First-principles data

Task: estimate the r2SCAN result for Ag$_{4}$Zn$_{3}$In (#71).
Answer: average Bader volume of Ag 18.0 Å^3, average Bader volume of Zn 14.3 Å^3 and average Bader volume of In 19.7 Å^3

Task: estimate the r2SCAN result for Ca$_{3}$Rh$_{4}$Ga$_{4}$ (#217).
Answer: electric field gradient V$_{zz}$ at Ca -5.32 ×10²¹ V/m², (V$_{xx}$ − V$_{yy}$)/V$_{zz}$ at the Ca site 0.00, size of the Ca NMR quadrupolar coupling C$_{Q}$ 5.25 MHz, position of the highest-frequency peak in the calcium NQR spectrum 1.12 MHz, electric field gradient V$_{zz}$ at Rh -4.91 ×10²¹ V/m² and (V$_{xx}$ − V$_{yy}$)/V$_{zz}$ at the Rh site 0.00

Q: What does r²SCAN+rVV10 give for Cs$_{2}$NaAmI$_{6}$ (#225)?
A: The local magnetic moment on Am is 6.00 μ_B and the local magnetic moment on I is -0.03 μ_B.

Task: estimate the r2SCAN result for Ba4Cu3In (Pmm2).
Answer: 11 component of the elastic stiffness tensor in Voigt notation 26.5 GPa, 12 component of the elastic stiffness tensor in Voigt notation 23.3 GPa, 13 component of the elastic stiffness tensor in Voigt notation 21.2 GPa, 22 component of the elastic stiffness tensor in Voigt notation 31.4 GPa, 23 component of the elastic stiffness tensor in Voigt notation 20.0 GPa and 33 component of the elastic stiffness tensor in Voigt notation 18.7 GPa